tungsten monophosphide (WP) (space group Fm-3m) by r²SCAN → crystal density 11.81 g cm⁻³, mean nearest-neighbour (NN) spacing 2.472 Å, unit-cell edge length a 4.943 Å, min. NN distance for W 2.472 Å; vs observed: WP (MnP-type, Pnma): density 12.3 g/cm³
Zn<sub>2</sub>BiBr (space group P3m1) by rev-vdW-DF2 → average DOS within approximately ±0.2 eV of the Fermi level 0.182 states/eV per atom, Fermi velocity averaged over the Fermi surface 4.250 10⁵ m/s
dhcp metallic silver by GFN1-xTB (tight binding) → G<sub>VRH</sub> 25.39 GPa, E<sub>Hill</sub> 70.84 GPa, second-order elastic constant C<sub>11</sub> 146.4 GPa, second-order elastic constant C<sub>12</sub> 98.69 GPa, second-order elastic constant C<sub>13</sub> 90.56 GPa, second-order elastic constant C<sub>33</sub> 160.1 GPa; vs observed: Ag (Fm-3m): Young's modulus 75.8 GPa (298 K); Ag (fcc, Fm-3m): shear modulus 29 GPa
Ga<sub>2</sub>AlP<sub>2</sub>As (space group P3m1) by GW (G0W0 from PBE) → computed bandgap energy 1.7 eV
Mg<sub>2</sub>Zn<sub>3</sub>O<sub>5</sub> (space group R-3m), [11-20] axis strained uniaxially by -1% by GGA-PBE → cell volume per atom 10 Å^3/atom
iron palladium (FePd) (space group P6<sub>3</sub>/mmc) by GGA-PBEsol → bulk elastic modulus 195 GPa
Na<sub>3</sub>Y<sub>3</sub>Se<sub>5</sub>S (space group Cm), P = 4 GPa by r²SCAN → softest optical mode frequency at q = 0 (negative if unstable) 87.71 cm-1, average ε<sub>∞</sub> 5.522, direction-averaged n(0) 2.350
gallium monotelluride (GaTe), atomically thin sheet by GGA-PBEsol → conduction band minimum below the vacuum level 3.8 eV
MgTe (space group F-43m) by GGA-PBEsol → CBM effective mass 0.17 m₀
CdGePAs (space group R3m), under uniaxial strain of -3% in the [0001] direction, other dimensions fixed by r²SCAN → average DOS within approximately ±0.2 eV of the Fermi level 0.299 states/eV per atom
yttrium(III) phosphide (YP) (space group Fm-3m) by GGA-PBEsol → average DOS within approximately ±0.2 eV of the Fermi level 0.114 states/eV per atom, G<sub>VRH</sub> 61.97 GPa, E<sub>Hill</sub> 151.7 GPa, second-order elastic constant C<sub>11</sub> 220.8 GPa, second-order elastic constant C<sub>12</sub> 27.08 GPa, second-order elastic constant C<sub>44</sub> 45.59 GPa
Ga3B3N5P (space group P-6m2) by DFT-LDA (remark: doubtful: it includes the strain energy of another functional's geometry) → ΔE<sub>f</sub> 0.0 eV atom⁻¹
LaYCuO4 (space group Aem2), +1.2% biaxial strain in the (010) plane by GGA-PBE → unit-cell edge length a 5.677 Å, b-axis lattice constant 5.193 Å, unit-cell parameter c 12.80 Å, crystal density 6.254 g cm⁻³, mean nearest-neighbour (NN) spacing 2.105 Å, minimum first-shell distance around La 2.257 Å
Sn<sub>2</sub>SiGeO<sub>8</sub> (space group Pmmn) by LAK → CBM effective mass 0.27 m₀
GeSi<sub>2</sub>O<sub>6</sub> (space group C222) by GGA-PBE → unit-cell edge length a 5.168 Å, b-axis lattice constant 9.104 Å, unit-cell parameter c 5.698 Å, crystal density 2.785 g cm⁻³, mean nearest-neighbour (NN) spacing 1.637 Å, minimum first-shell distance around O 1.621 Å
Mo4S7Se (space group Pm), +2.25% uniaxial strain along [010] by PBE+D3(BJ) → unit-cell edge length a 5.448 Å, b-axis lattice constant 3.235 Å, unit-cell parameter c 12.14 Å, crystal density 5.335 g cm⁻³, mean nearest-neighbour (NN) spacing 2.403 Å, minimum first-shell distance around Se 2.516 Å